Computed values

Task: estimate the HSE06 result for rhombohedral SrAgTeI (R-3m, #166).
Answer: computed single-layer band gap 2.70 eV

Task: estimate the r²SCAN+rVV10 result for trigonal Ca2Ga2Se2S3 (P-3m1, #164).
Answer: computed single-layer band gap 1.51 eV

Q: What does HSE06 give for orthorhombic NaH2SeI (Pmma, #51)?
A: The computed single-layer band gap is 4.30 eV.

Q: What does HSE06 give for YO(NO3) (Pcca)?
A: The computed single-layer band gap is 4.76 eV.

Q: What does HSE06 give for monoclinic EuSb2F12 (C2, #5)?
A: The computed single-layer band gap is 1.66 eV.

Q: What does HSE06 give for monoclinic CuTaS3 (P21/m, #11)?
A: The computed single-layer band gap is 0.94 eV.

Task: estimate the HSE06 result for Ni2CoBr6 (C2/m).
Answer: computed single-layer band gap 3.41 eV

Q: What does r²SCAN+rVV10 give for orthorhombic MnHfSe3 (Ama2, #40)?
A: The computed single-layer band gap is 1.06 eV and the computed single-layer band gap including spin-orbit interaction is 1.06 eV.

Q: What does HSE06 give for rhombohedral HfP2Se6 (R3, #146)?
A: The computed single-layer band gap is 2.67 eV.

Task: estimate the r²SCAN+rVV10 result for orthorhombic ZnInF3 (Cmcm, #63).
Answer: computed single-layer band gap 0.54 eV and computed minimum direct band gap of the monolayer 0.55 eV

Q: What does HSE06 give for triclinic C5H5N2NaO4 (P-1, #2)?
A: The computed single-layer band gap is 2.80 eV.

Task: estimate the HSE06 result for MgSiS3 (P21/m).
Answer: computed single-layer band gap 3.05 eV

Q: What does HSE06 give for trigonal Nb3SI3Br3Cl (P3m1, #156)?
A: The computed single-layer band gap is 1.62 eV.

Task: estimate the HSE06 result for trigonal In3SeF7 (P3m1, #156).
Answer: computed single-layer band gap 4.31 eV

Q: What does HSE06 give for triclinic AuInTe2 (P-1, #2)?
A: The computed single-layer band gap is 1.28 eV.

Q: What does HSE06 give for PaSBr3 (C2/m)?
A: The computed single-layer band gap is 2.90 eV.

Task: estimate the HSE06 result for PtVSe4 (Cm).
Answer: computed single-layer band gap 1.04 eV

Task: estimate the r²SCAN+rVV10 result for monoclinic InVTe2O8 (P21/c, #14).
Answer: computed single-layer band gap 3.63 eV, computed minimum direct band gap of the monolayer 3.63 eV and computed single-layer band gap including spin-orbit interaction 3.62 eV

Task: estimate the r²SCAN+U+rVV10 result for Mg3CoCl8 (R-3m).
Answer: computed single-layer band gap 3.43 eV

Q: What does r²SCAN+rVV10 give for rhombohedral Ba3Te2 (R-3m, #166)?
A: The computed single-layer band gap is 0.07 eV, the computed minimum direct band gap of the monolayer is 0.40 eV and the computed single-layer band gap including spin-orbit interaction is 0.00 eV.

Task: estimate the HSE06 result for orthorhombic C10H8Br2CdN2 (Pban, #50).
Answer: computed single-layer band gap 2.69 eV

Task: estimate the r²SCAN+rVV10 result for trigonal La2GeI2 (P-3m1, #164).
Answer: computed single-layer band gap 0.63 eV, computed minimum direct band gap of the monolayer 0.63 eV and computed single-layer band gap including spin-orbit interaction 0.55 eV

Task: estimate the HSE06 result for orthorhombic In2SiF6 (Fmmm, #69).
Answer: computed single-layer band gap 4.81 eV

Task: estimate the HSE06 result for rhombohedral Ca3SnBr8 (R-3m, #166).
Answer: computed single-layer band gap 3.95 eV

Q: What does r²SCAN+rVV10 give for BaIrGa (P4/nmm)?
A: The computed single-layer band gap is 0.19 eV, the computed minimum direct band gap of the monolayer is 0.28 eV and the computed single-layer band gap including spin-orbit interaction is 0.00 eV.

Q: What does HSE06 give for monoclinic C6H6Cl2KNO3S (P21/c, #14)?
A: The computed single-layer band gap is 4.65 eV.

Task: estimate the HSE06 result for monoclinic Sc2OCl2 (C2/m, #12).
Answer: computed single-layer band gap 0.68 eV

Q: What does r²SCAN+rVV10 give for monoclinic ZnSbO2Br (P21/m, #11)?
A: The computed single-layer band gap is 3.17 eV, the computed minimum direct band gap of the monolayer is 3.21 eV and the computed single-layer band gap including spin-orbit interaction is 3.10 eV.

Task: estimate the HSE06 result for Cu3(SeO3)2I2 (C2/m).
Answer: computed single-layer band gap 2.51 eV

Q: What does r²SCAN+rVV10 give for monoclinic SnSeS (C2/m, #12)?
A: The computed single-layer band gap is 1.28 eV, the computed minimum direct band gap of the monolayer is 1.45 eV and the computed single-layer band gap including spin-orbit interaction is 1.28 eV.

Q: What does HSE06 give for monoclinic KH2At (P21/m, #11) (remark: The exfoliation energy lies outside the usual range, so it may be wrong)?
A: The computed single-layer band gap is 4.57 eV.

Task: estimate the r²SCAN+rVV10 result for triclinic Sm(NH2SO3)3·2H2O (P-1, #2) (remark: 4f levels left out).
Answer: computed single-layer band gap 6.07 eV and computed minimum direct band gap of the monolayer 6.09 eV